1. one C atom on free-standing monolayer 1H-WSe2 lacking two Se atoms, one from each face and as near each other as possible: HSE06-D3(BJ) on r²SCAN+rVV10 geometries (remark: barely checked against measurements) binding energy (at its deepest site, against the free atom, positive if bound) 8.54 eV
2. polar orthorhombic (Pca21) ZrO2 with Y on 6.25% of the cation sites and W on 3.12% of the cation sites, stress-free, one quasi-random Zr29Y2WO64 cell, single domain, axis 1 the long one and 3 along the polarization as counted from fluorite: HSE06 hybrid DFT (remark: not checked against measurements) piezoelectric constant e33 -1.59 C/m², piezoelectric constant e31 -2.49 C/m², piezoelectric constant e32 -1.97 C/m², piezoelectric constant e15 -0.38 C/m², piezoelectric constant e24 0.61 C/m²
3. α-Al2O3 [R-3c, no. 167], Cl(O)–Ga(Al), charge 0, spin 1/2, about C1 symmetry, nucleus: O with 3 Al at 1.81 to 1.91 Å, 2.47 Å from the atom with the most spin: r²SCAN on HSE06 geometries (remark: this charge is never the stable one; in a test radical the isotropic part was over 25% off the all-electron value) isotropic ¹⁷O hyperfine coupling a -18.1 MHz, axial ¹⁷O hyperfine coupling b (A∥ = a + 2b) -2.99 MHz
4. polar orthorhombic (Pca21) HfO2 with Sn on 6.25% of the cation sites, clamped to the polar phase's (111) plane at +2% biaxial strain, in its own lowest orientation, one quasi-random Hf30Sn2O64 cell: r2SCAN meta-GGA (remark: not checked against measurements) energy relative to the polar Pca21 film 0.0 meV per formula unit
5. bare Ge(100), with buckled dimers (p(2×2)), band of the rock of CH3 bonded to C (mixed with the skeletal bend at N bonded to two C and Hf; skeletal bend at Hf bonded to two Ge and three N; the 3rd highest in wavenumber of 3 such; one mode per cell) at the reacting site after the step Hf(NEtMe)4 → Hf(NEtMe)3* + NEtMe*, 1.3 nm² cell: r²SCAN+rVV10 (remark: not checked against measurements; the product may have lower forms) infrared intensity (per cell, field normal to the surface) 5.2 km/mol
6. gaseous SnCl3(OSiMe3), name: trichloro(trimethylsiloxo)tin: binary-encounter-Bethe (BEB) theory on G0W0 levels//ωB97X-D3(BJ) (remark: not checked against measurements) total electron-impact ionization cross section at 100 eV 26.2 Å², total electron-impact ionization cross section at 200 eV 20.4 Å², total electron-impact ionization cross section at 500 eV 11.7 Å², total electron-impact ionization cross section at 1000 eV 7.06 Å²
7. Co 6-mer on clean Si(100) reconstructed p(2×2) with buckled dimers, lowest form found, unreacted with the surface: HSE06+D3(BJ)//r²SCAN+rVV10 (remark: the same calculation in r2SCAN+rVV10 missed its lab check; an atom lies within the surface; a larger cell may hold a lower, longer shape; rests on an intact structure that is metastable against reacting with the surface; its magnetic state differs between methods) binding energy per atom against free atoms (positive if bound) 3.12 eV, energy to split into adsorbed clusters of 4 and 2 atoms 0.87 eV
8. cubic PtAl2 [Fm-3m, no. 225], In impurity, rich limits set by the pure elements or spontaneous vacancies, ignoring other compounds: optB86b-vdW on r²SCAN geometries (remark: the same calculation in r2SCAN missed its lab check) equilibrium activation energy of diffusion by Al vacancies, from its most stable site (Pt-rich) 1.73 eV, equilibrium activation energy of diffusion by Al vacancies, from its most stable site (Al-rich) 3.57 eV
9. amorphous In-Zn-O with In:Zn = 5:1, O atom (bonded to 4 In; 2.93 Å from the defect) at an O vacancy holding one H (charge +1; as H on metal; the missing O was bonded to 3 In; nearest metals In at 2.1 Å, In at 2.3 Å, In at 2.4 Å, Zn at 3.1 Å and In at 3.8 Å): LAK on r²SCAN geometries (remark: such values missed their lab check; a learned potential made the glass) quadrupole coupling C_Q of ¹⁷O 3.18 MHz
10. 2H-AlN, Pd(Al), charge -3, atom: Al with 4 N at 1.84 to 1.98 Å and 1 Pd at 2.58 Å, 2.6 Å from the defect: r²SCAN ΔSCF (remark: such values missed their lab check, which had only other elements) core-level Al 2p binding-energy shift (relative to the perfect crystal) -1.66 eV, initial-state part of the Al 2p shift (relative to the perfect crystal) -1.50 eV, final-state (screening) part of the Al 2p shift (relative to the perfect crystal) -0.16 eV
11. the transition state of the gas-phase protolysis Hf(N(CH3)2)4 + N2H4 → Hf(N(CH3)2)3(NH2NH) + HN(CH3)2, singlet path: ωB97X-D3(BJ) Hf-N distance (breaking bond) 2.28 Å, Hf-N Mayer bond order (breaking bond) 0.55, H-N distance (breaking bond) 1.22 Å, H-N Mayer bond order (breaking bond) 0.53, Hf-N distance (forming bond) 2.35 Å, Hf-N Mayer bond order (forming bond) 0.73
12. zero-bias junction of FE Hf0.5Zr0.5O2(001) (Pca2_1) with Ta-terminated TaN(111) on both sides, 8 cation planes thick, ordered alloy, rock-salt TaN strained to fit the film, abrupt single-domain model, polarization counted from cubic fluorite, with 1/2 O removed and 1/2 F added for each outermost cation at its top interface, polarized away from the top interface, at the interface that the polarization points toward: r²SCAN+rVV10 (remark: not checked against measurements) distance from the film's outermost cations to the electrode's first plane 2.55 Å, buckling of the electrode's first plane 0.48 Å, Bader charge of the nearer half of the electrode 1.51 e/nm², mean Bader charge of the film's outermost O -1.33 e, greatest height of the film's O beyond its outermost cations 1.39 Å
13. reaction Rh(C2H4)2(Cp)* → Rh(C2H4)2* + (Cp)* on Rh(111) precovered with 1.3 (Cp) per nm², 1.57 nm² cell: r²SCAN+rVV10//rev-vdW-DF2 (remark: the same calculation in rev-vdW-DF2 missed its lab check on clean surfaces' barriers; the path may rise further; any barrier to entering the layer is left out; only an estimate, as no saddle converged; the slab's lower magnetic state isn't used) energy of the transition state relative to the gas-phase reactant -0.88 eV
14. anatase (TiO2), Ni(Ti), net spin 1 μB at charge +1 and 0 μB at charge 0: DD-r²SCAN (remark: the same atoms are lower as another defect; a lower electronic state was found; from an extrapolated curve; such barriers missed their lab check, and real ones can be far lower) Marcus capture barrier (electron capture at charge +1) 0.51 eV
15. wurtzite GaN, Sc(Ga)–N(i), charge +2, Cs symmetry, local vibrational mode: the highest of 3, mainly a stretch of N-N: r2SCAN meta-GGA harmonic wavenumber 1858 cm-1, harmonic wavenumber (¹⁵N in place of ¹⁴N at the defect's N) 1827 cm-1, harmonic wavenumber (¹⁵N in place of ¹⁴N at an N 1.18 Å from the defect's N) 1827 cm-1
16. siloxane-bridged bare quartz SiO2(0001) (α phase), one impact of a neutral 25 eV Ar atom, incident along the normal, on a line that passes 1.66 Å from O at the top and 1.59 Å from O 0.2 Å below the top, slab at 0 K: RPBE on r²SCAN geometries (remark: not checked against measurements; a longer run might end differently; one trajectory, not a mean) lasting energy change (of the relaxed slab holding the Ar and whatever left it, at rest, over the untouched slab and the free projectile) 3.01 eV
17. Co [Fm-3m], N-O pair (interstitial N and interstitial O), 108-site supercell: r2SCAN meta-GGA (remark: not checked against measurements; r2SCAN overstates cobalt's moment) binding energy (of the most stable configuration found, positive if they attract) 0.165 eV
18. a-InGaZnO4 (6.9 OH/nm²), band of the W-O stretch of O bonded to Ga and W (mixed with the Ga-O stretch of O bonded to Ga and W; one mode per cell) at the reacting site before the step O-H* + O-WF5* → (O)2WF4* + HF (earlier: WF6 binds at O-H and loses F as HF), 1.2 nm² cell: rev-vdW-DF2 (remark: not checked against measurements; one small patch, and a learned potential made the glass) infrared intensity (per cell, field normal to the surface) 27 km/mol
19. decomposition of the OH adsorbate to H and O adatoms on aluminum-terminated NiAl(100): RPBE//rev-vdW-DF2 activation barrier from the adsorbed reactant 0.82 eV
20. bare CoSi2(111), ending in a Si-Co-Si trilayer, ordered monolayer of the carboxylic acid C7H6O2 (R-COOH → RCOO* + ½ H2, R = phenyl), 4.1 molecules per nm², 2 per cell: rev-vdW-DF2 (remark: this kind of calculation missed its lab check; such tilts were far too large) mean tilt of the tails from the surface normal 6 degrees
21. cubic LiAl [Fd-3m, no. 227], C(i)–V(Li), in a hole beside the vacant site: LAK + defect scattering theory (remark: not checked against measurements; may depend on the cell's size) residual resistivity in the dilute limit 301 μΩ cm per at.%
22. BP (space group F-43m) doped with 6.7×10²⁰ cm⁻³ C occupying 1.56% of the P sublattice, periodic array of neutral dopants, at the undoped r2SCAN lattice, no spin-orbit coupling: HSE06 on r²SCAN geometries (remark: not checked against measurements) Fermi level below the valence band edge (undoped host with as many holes in jellium) 0.234 eV
23. H2O adsorbed on Al/Rh-terminated RhAl(110) precovered with 6.9 Al(CH3) per nm², 1.01 nm² cell: r²SCAN+rVV10//rev-vdW-DF2 (remark: the same calculation in rev-vdW-DF2 missed its lab check on clean surfaces; it binds differently on the clean surface) change in adsorption energy from the clean surface (positive if weaker) 0.42 eV
24. 4H-SiC [P6_3mc, no. 186], S(C)–Si(C), 4H polytype, charge +2, C1 symmetry, local vibrational mode: the highest of 3, in a phonon gap: RPBE at r²SCAN's lattice (remark: its lab check passed, but had no case like this) harmonic wavenumber 679 cm-1